{"compound": "AgZn2InS4", "space_group": "#82", "method": "r²SCAN", "cell volume per atom [Å^3/atom]": 21.9}
{"compound": "MnHfO3", "space_group": "#148", "method": "r2SCAN+U", "magnetic moment per atom [μB/atom]": 0.00}
{"compound": "OsC2O2I2", "space_group": "#9", "method": "r2SCAN+rVV10", "density [g/cm3]": 5.37, "atomisation energy per atom [eV atom⁻¹]": 5.18}
{"compound": "MgBeAl2Si2N6", "space_group": "#8", "method": "HSE06", "calculated bandgap energy [eV]": 5.95}
{"compound": "Pt4CuAl", "space_group": "#65", "method": "PBEsol", "shear modulus [GPa]": 83, "Young's modulus [GPa]": 224}
{"compound": "PdO2", "space_group": "#205", "system": "slab: large", "method": "RPBE", "RPBE adsorption energy of OH [eV]": 1.41, "RPBE adsorption energy of OOH [eV]": 4.25, "RPBE adsorption energy difference (OH minus OOH) [eV]": -2.84}
{"compound": "thortveitite-type In2Ge2O7", "space_group": "C2/m", "method": "r2SCAN+rVV10, averaged at 300 K", "average hole effective mass [m₀]": 3.08}
{"compound": "Hf5Si3", "space_group": "#62", "method": "r²SCAN", "E_form [eV atom⁻¹]": -0.73, "experiment": "Hf5Si3 (P63/mcm): formation enthalpy -559 kJ/mol (298 K)"}
{"compound": "Pt2MoP7F24", "space_group": "#160", "system": "(01-12) facet", "method": "r2SCAN+rVV10", "γ_surf [J/m2]": 0.12}
{"compound": "Pd3Cu21Ag2Au10", "space_group": "#12", "method": "r²SCAN", "E_form [eV atom⁻¹]": -0.05}
{"compound": "MnPdAu", "space_group": "#1", "system": "(001) facet, slab: large", "method": "RPBE", "DFT (RPBE) adsorption energy for O* [eV]": 1.00}
{"compound": "NbO2", "space_group": "#14", "method": "G0W0 with spin-orbit coupling", "calculated bandgap energy [eV]": 0.90, "experiment": "NbO2 (I41/a): band gap 0.88 eV"}
{"compound": "Hf5C4N", "space_group": "R-3m", "method": "r²SCAN", "shear modulus [GPa]": 200, "Young's modulus [GPa]": 474}
{"compound": "Mg6NbSb2N9", "space_group": "#12", "method": "r2SCAN+rVV10", "bulk modulus [GPa]": 178}
{"compound": "PtZnGe", "space_group": "F-43m", "method": "r2SCAN+rVV10", "bulk modulus [GPa]": 139}
{"compound": "KAlTe2", "space_group": "#122", "method": "r²SCAN", "calculated bandgap energy [eV]": 2.74}
{"compound": "CuHg2PCl2", "space_group": "#122", "method": "HSE06", "E_form [eV atom⁻¹]": -0.49}
{"compound": "Sr7NdAl4Ta4O24", "space_group": "#215", "method": "r²SCAN", "cell volume per atom [Å^3/atom]": 11.8}
{"compound": "Ca5As3", "space_group": "#193", "method": "r2SCAN+rVV10", "cell volume per atom [Å^3/atom]": 26.0}
{"compound": "Ba5In4Sn4Br2", "space_group": "#166", "method": "r2SCAN+rVV10", "cell volume per atom [Å^3/atom]": 34.8}
{"compound": "β-MnO2", "space_group": "P42/mnm", "method": "r2SCAN+rVV10", "density [g/cm3]": 5.29, "signed distance to the hull of all other phases (positive above) [meV atom⁻¹]": -101, "atomisation energy per atom [eV atom⁻¹]": 5.13, "experiment": "density 5.03 g/cm³ (pyrolusite, 298 K), cohesive energy 4.4716 eV per atom (tetragonal, 0 K)"}
{"compound": "Ca4CdO5", "space_group": "#12", "method": "HSE06 with spin-orbit coupling where it matters, at 300 K", "density of states effective mass for electrons m_de with the HSE06 hybrid functional [m₀]": 0.43}
{"compound": "KBaSb", "space_group": "F-43m", "method": "HSE06", "calculated bandgap energy [eV]": 1.81}
{"compound": "GdLu7Mo12O48", "space_group": "P1", "method": "HSE06", "calculated minimum direct band gap [eV]": 5.52}
{"compound": "Sr4InO5", "space_group": "I4", "method": "r²SCAN", "shear modulus [GPa]": 46, "Young's modulus [GPa]": 118}
{"compound": "Li8Hf7N12", "space_group": "#12", "method": "r²SCAN", "magnetic moment per atom [μB/atom]": 0.00}
{"compound": "Ba3Sc2Te2O12", "space_group": "#187", "method": "r2SCAN (on a learned potential's structures, which DFT didn't relax again where its forces were small, with any size correction from that potential's own relaxations)", "remark": "here with no correction for the supercell's size", "interstitial Cu migration barrier along the lowest-energy path [eV]": 0.8}
{"compound": "GeOF2", "space_group": "#58", "method": "r2SCAN+rVV10", "calculated bandgap energy [eV]": 3.92}
{"compound": "Be2GaPN4", "space_group": "#31", "system": "(010) facet", "method": "r²SCAN", "γ_surf [J/m2]": 1.30}
{"compound": "Pd27Te5", "space_group": "#216", "method": "r²SCAN", "shear modulus [GPa]": 24, "Young's modulus [GPa]": 69}
{"compound": "Zr3TeO8", "space_group": "P-1", "method": "r²SCAN", "shear modulus [GPa]": 76, "Young's modulus [GPa]": 192}
{"compound": "Sc4Zr11GeS30", "space_group": "#12", "method": "r²SCAN", "cell volume per atom [Å^3/atom]": 23.3}